First-principles data

With ωB97M-V/SMD//B3LYP-D4, we obtain for the second intermediate in the aqueous cleavage of the Ge-Cl bond of Ge(OH)3-Cl by HF (3 further explicit waters, etchant at 1 mol/L, associative path; at this point: adduct) a Wiberg bond order between the central Ge and the leaving Cl of 0.81, an IAO partial charge of the central Ge of 1.63 e, an intrinsic atomic orbital (IAO) charge of the departing chlorine of -0.37 e and a Ge-F WBO (newly formed bond) of 0.51.

Calculations on the second transition state in the aqueous cleavage of the Ge-Cl bond of Ge(OH)3-Cl by HF (3 further explicit waters, etchant at 1 mol/L, associative path; at this point: H transfer) with ωB97M-V/SMD//B3LYP-D4 yield a Wiberg bond order between the central Ge and the leaving Cl of 0.80, an IAO partial charge of the central Ge of 1.63 e and an intrinsic atomic orbital (IAO) charge of the departing chlorine of -0.38 e.

With ωB97M-V/SMD//B3LYP-D4, we obtain for the intermediate in the aqueous cleavage of the Ge-Cl bond of Ge(OH)3-Cl by HF with H3O⁺ (3 further explicit waters, etchant at 1 mol/L, its parts already together, associative path; at this point: adduct) a Wiberg bond order between the central Ge and the leaving Cl of 0.60, an IAO partial charge of the central Ge of 1.66 e, an intrinsic atomic orbital (IAO) charge of the departing chlorine of -0.52 e and a Ge-F WBO (newly formed bond) of 0.48.

Calculations on the first transition state in the aqueous cleavage of the Ge-Cl bond of Ge(OH)3-Cl by HF with H3O⁺ (3 further explicit waters, etchant at 1 mol/L, its parts already together, associative path; at this point: Ge-F forms and H transfer) with ωB97M-V/SMD//B3LYP-D4 yield a Wiberg bond order between the central Ge and the leaving Cl of 0.84, an IAO partial charge of the central Ge of 1.62 e, an intrinsic atomic orbital (IAO) charge of the departing chlorine of -0.36 e and a Wiberg index of the developing Ge···F bond of 0.14.

With ωB97M-V/SMD//B3LYP-D4, we obtain for the first transition state in the aqueous cleavage of the Ge-Cl bond of Ge(OH)3-Cl by OH⁻ (3 further explicit waters, etchant at 1 mol/L, associative path; at this point: Ge-O forms) a Wiberg bond order between the central Ge and the leaving Cl of 0.69, an IAO partial charge of the central Ge of 1.55 e, an intrinsic atomic orbital (IAO) charge of the departing chlorine of -0.47 e and a Wiberg index of the developing Ge···O bond of 0.14.

Calculations on the intermediate in the aqueous cleavage of the Ge-Cl bond of Ge(OH)3-Cl by H2O2 (keeping its O-O bond) (3 further explicit waters, etchant at 1 mol/L, associative path; at this point: adduct) with ωB97M-V/SMD//B3LYP-D4 yield a Wiberg bond order between the central Ge and the leaving Cl of 0.56, an IAO partial charge of the central Ge of 1.61 e and an intrinsic atomic orbital (IAO) charge of the departing chlorine of -0.54 e.